Calculated properties

Within r2SCAN meta-GGA, RbAg(NO3)2 (P21/c) is found to have a 11 component of the elastic stiffness tensor in Voigt notation of 37.6 GPa, a 12 component of the elastic stiffness tensor in Voigt notation of 24.5 GPa, a 13 component of the elastic stiffness tensor in Voigt notation of 19.6 GPa, a 22 component of the elastic stiffness tensor in Voigt notation of 46.7 GPa, a 23 component of the elastic stiffness tensor in Voigt notation of 18.3 GPa and a 33 component of the elastic stiffness tensor in Voigt notation of 32.8 GPa.
Within r2SCAN meta-GGA, Zr3Mo (Imm2) is found to have a Fermi-level DOS projected onto Zr 4d orbitals (per eV per Zr atom) of 0.70 and a Fermi-level DOS projected onto Mo 4d orbitals (per eV per Mo atom) of 0.70.